bare (-111) surface of monoclinic ZrO2, Cl atom (bonded to Si, and to Zr of the surface; Cl-Si 2.15 Å, Cl-surface Zr 2.81 Å) of intact adsorbed SiHCl3, coverage 0.75 per nm² | r2SCAN ΔSCF on r2SCAN+rVV10 geometries (remark: not checked against measurements; at best metastable, as a reacted form is lower) | chemical shift ΔE_b of the chlorine 2p3/2 binding energy relative to chlorine bonded to silicon in SiHCl3 vapour: -1.63 eV | initial-state term of ΔE_B(Cl 2p3/2) relative to Cl attached to Si in SiHCl3 gas: -0.06 eV | final-state contribution to the Cl 2p3/2 core-level shift relative to Cl bonded to Si in gas-phase SiHCl3: -1.57 eV
hydroxylated monoclinic HfO2(001), with 7.6 bridging OH per nm², Cl atom (bonded to Al; accepting an H bond from O; one of 2 alike) of intact adsorbed AlCl3, coverage 0.95 per nm² | r2SCAN ΔSCF on r2SCAN+rVV10 geometries (remark: not checked against measurements; at best metastable, as a reacted form is lower) | chemical shift ΔE_b of the chlorine 2p3/2 binding energy relative to chlorine bonded to aluminum in AlCl3 vapour: -2.18 eV | initial-state term of ΔE_B(Cl 2p3/2) relative to Cl attached to Al in AlCl3 gas: -1.02 eV | final-state contribution to the Cl 2p3/2 core-level shift relative to Cl bonded to Al in gas-phase AlCl3: -1.16 eV
amorphous SiO2 with a surface OH density of 4.1 nm⁻², Cl atom (in ClOV; bonded to V) of the adsorbed product of the step O-H* + O-VOCl2* → (O)2VOCl* + HCl (earlier: VOCl3 binds at O-H and loses Cl as HCl), coverage 0.69 per nm² | PBEsol ΔSCF on r2SCAN+rVV10 geometries (remark: not checked against measurements; one small patch, and a learned potential made the glass; the surface is metastable, as it has a lower form; the product may have lower forms) | chemical shift ΔE_b of the chlorine 2p3/2 binding energy relative to chlorine bonded to vanadium in VOCl3 vapour: -0.76 eV
clean NiAl(110), Cl atom (bonded to Ta) of intact adsorbed TaCl5, coverage 1.08 per nm² | r2SCAN ΔSCF on r2SCAN+rVV10 geometries (remark: not checked against measurements; a charge-transfer final state, so the main line may lie higher) | ΔE_B(Cl 2p3/2) + Φ(adsorbate-free surface), relative to the average over 5 Cl bonded to Ta in gaseous TaCl5: -3.49 eV | final-state (screening) part of the Cl 2p3/2 shift (relative to Cl bonded to Ta in gaseous TaCl5, a mean over 5 such atoms, after adding the adsorbate-free surface's work function): -2.14 eV